DFT-HSE06 run on skutterudite Co2Ge3S3 (R-3), (10-11) surface, ending in GeS2 over Ge, from the bulk band edges finished: ionisation energy = 4.85 eV
DFT-r2SCAN run on gamma-Ca2SiO4 (100) surface, terminated by Ca over 2 O, from the bulk band edges finished: ionisation energy = 4.76 eV
r2SCAN+rVV10 run on cubic ordered ZnTe0.25Se0.75 (110) surface (P-43m, no. 215), terminated by Zn2TeSe over Zn2Se2, from the bulk band edges finished: ionisation energy = 5.77 eV
DFT-r2SCAN run on orthorhombic CdSO4 (110) surface (Cmcm, no. 63), terminated by a half-occupied layer of Cd over O, from the bulk band edges finished: ionisation energy = 7.14 eV
DFT-HSE06 run on monoclinic Cu6Zn3Sn3Se4S8 (20-1) surface (Cm, no. 8), terminated by Cu6Se4S2 over Zn3Sn3S6, from the bulk band edges finished: ionisation energy = 6.12 eV
DFT-HSE06 run on CdZnSeS (R3m), (11-20) surface, ending in CdZnSeS over CdZnSeS, from the bulk band edges finished: ionisation energy = 5.93 eV
DFT-HSE06 run on alpha-ZnP2O6 (C2/c), (110) surface, ending in O over ZnO, from the bulk band edges finished: ionisation energy = 9.18 eV
DFT-HSE06 run on cubic ordered Ba0.25Sr0.75O (210) surface (Pm-3m, no. 221), terminated by BaSrO2 over Sr2O2, from the bulk band edges finished: ionisation energy = 3.89 eV
DFT-r2SCAN run on Sr8RhSi2O14 (C2), (100) surface, ending in O over O and Sr, from the bulk band edges finished: ionisation energy = 4.03 eV
r2SCAN+rVV10 run on B2 BaSe (211) surface, terminated by BaSe over BaSe, from the bulk band edges finished: ionisation energy = 4.20 eV [lab value: BaSe (cubic, Fm-3m): ionisation energy 4.7 eV (298 K, photoelectric threshold)]
DFT-HSE06 run on monoclinic BaTe2F10 (20-1) surface (C2/c, no. 15), terminated by 2 F over F, from the bulk band edges finished: ionisation energy = 8.97 eV
DFT-HSE06 run on monoclinic Ba2Ca(HPO4)2(H2PO4)2 (010) surface (P21/c, no. 14), terminated by H over O, O, PO and H, from the bulk band edges finished: ionisation energy = 8.19 eV
DFT-r2SCAN run on rhombohedral Ba4Ir3TaO12 (01-12) surface (R-3m, no. 166), terminated by Ba over O, from the bulk band edges finished: ionisation energy = 2.89 eV
DFT-HSE06 run on orthorhombic ScInS3 (010) surface (Cmc21, no. 36), terminated by S over InS, from the bulk band edges finished: ionisation energy = 6.86 eV
DFT-HSE06 run on monoclinic C12H8FeN10 (20-1) surface (C2/m, no. 12), terminated by H over H (out of NH), C, C (out of CH), H, a half-occupied layer of C, C, H (out of CH), N, N, N (out of NH), 2 C, 2 N and Fe, from the bulk band edges finished: ionisation energy = 3.98 eV
DFT-r2SCAN run on tetragonal NbP2S8 (101) surface (P-4n2, no. 118), terminated by S (out of PS) over P, from the bulk band edges finished: ionisation energy = 5.80 eV